First-principles data

When GaAl₇Sb₂As₆ (Pmm2) is calculated with PBEsol, the mean electron effective mass is 0.08 electron masses.